VSi2 (P6222), Br_i center, most stable configuration, Br on the site of a displaced Si atom, 5 V and 9 Si neighboring Br, host Si left off lattice positions, relative to Br2 gas; r2SCAN+rVV10 on rescaled r2SCAN geometries (remark: not checked against measurements; the lowest interstitial has a host atom off its site, which may take a high barrier to reach; in the undisturbed crystal it would dissolve less, bind to vacancies much more strongly and perhaps move faster); heat of solution without zero-point correction: 7.87 eV; dissolution energy with r2SCAN zero-point correction: 7.90 eV